crystal & symmetry & method & result \\
\hline
Mg₄ZnS₅ & R3m & r²SCAN & bulk modulus 63 GPa \\
Ca₆Mg₂O & Fm3̄m & r²SCAN & formation energy -0.69 eV/atom \\